Simulation summary

formula & space group & case & method & atomic volume [Å3/atom] \\
\hline
magnesium cadmium zinc selenide MgCdZn$_{4}$Se$_{6}$ & P3m1 & uniaxial strain ε = -1.5% along [1$\bar{1}$00] & r2SCAN & 24.1 \\
gamma′-Ni$_{3}$Al & - & uniaxial strain ε = -0.8% along [111] & PBEsol & 10.8 \\
cesium tin lead bromide Cs$_{4}$SnPb$_{3}$Br$_{12}$ & I4/m & - & HSE06 & 40.9 \\
Ag$_{6}$SnSO$_{8}$ & I4$_{1}$/amd & +2% biaxial strain parallel to (110) & GAM & 17.3 \\
MnGe2 & I4/mmm & - & MS-B86bl & 13.6 \\
LaBi$_{2}$O$_{4}$Cl & P4/mmm & +0.5% biaxial strain parallel to (001) & r2SCAN & 18.0 \\
Mg5Zn & Amm2 & - & r2SCAN & 20.8 \\
Ru2Ir2Co & R3m & - & PBEsol & 13.2 \\